First-principles data

Compound, Space group, System, Functional, Remark, Result
Sn4SeS5, Pm, -, MACE-MPA-0 (machine-learned potential), doubtful: it includes the strain energy of another functional's geometry, mixing energy relative to Sn2Se3 and Sn2S3 in the R-3m structure -0.957 meV/atom
HfMg2O4, Fd-3m, at p = 4 GPa, HSE, -, computed minimum direct band gap 6.436 eV